First-principles data

Calculations on an extra Mo atom in hydrogenated amorphous silicon carbonitride (SiCN:H) with 39% H (charge +3, Fermi level at mid-gap, mean over cells' lowest sites) with DD-PBE0 on r2SCAN geometries (remark: not checked against measurements; the glass is a bond-switching model; the glass settled further in some cells) yield a solution energy relative to a free molybdenum atom of 1.80 eV.